Simulation summary

Formula, Symmetry, Case, Functional, Remark, Result, measured
Hf2Ge2SbTe, P4mm, -, "RPA on RPBE's orbitals, for r²SCAN's lowest face", -, γ_RPA 0.68 J/m2, -
CdCsAs, P4/nmm, -, r²SCAN+rVV10, -, cell volume per atom 30.9 Å3/atom, -
ordered Ga0.25Al0.75Sb(101) slab, I-42m, -, r²SCAN, -, surface energy σ 0.81 J/m2, -
In3Sc7S12, P-1, -, r²SCAN+rVV10, -, calculated density 3.59 g/cm3; energy relative to competing phases 24 meV/atom; cohesive energy (E_coh) 5.21 eV atom⁻¹, -
Sn5GeO12, Pmmm, -, r²SCAN+rVV10, -, total magnetic moment per atom 0.00 Bohr magnetons per atom, -
Mg11Er2Si, P4/nmm, -, r²SCAN, -, calculated density 3.27 g/cm3; energy relative to competing phases 75 meV/atom; DOS(EF) 0.46 per eV per atom, -
Sn6Ni6Ta5, Cm, -, r²SCAN, -, total magnetic moment per atom 0.00 Bohr magnetons per atom, -
CaSiF6, P-31c, -, r²SCAN, -, cell volume per atom 12.9 Å3/atom, -
Tl3Sc5O12, R3, "neutral O vacancy, O-rich", r²SCAN, -, formation energy E_f 2.24 eV, -
Al2BeSiN4(230) slab, Pc, -, r²SCAN, may be polar, surface energy σ 2.34 J/m2, -
CoTeSe, Pca21, -, r²SCAN, -, formation enthalpy -0.22 eV atom⁻¹, -
La17CmO24Cl6, P2/m, -, HSE06, -, theoretical E_gap 3.04 eV, -
Pd4Sb, C2/m, (20-1) surface, r²SCAN, -, surface energy σ 1.24 J/m2, -
CuAlTe2, Pna21, -, r²SCAN+rVV10, -, calculated density 5.31 g/cm3; energy relative to competing phases 8 meV/atom; cohesive energy (E_coh) 3.61 eV atom⁻¹, "CuAlTe2 (chalcopyrite, I-42d): density 5.5 g/cm³"
ordered WSe0.5S1.5, P63/mmc, -, HSE06, -, theoretical minimum direct energy gap 2.06 eV; theoretical band gap with SOC 1.63 eV, -
MgZn7O8, Cm, "neutral Zn vacancy, Zn-rich", r²SCAN, -, formation energy E_f 6.22 eV, -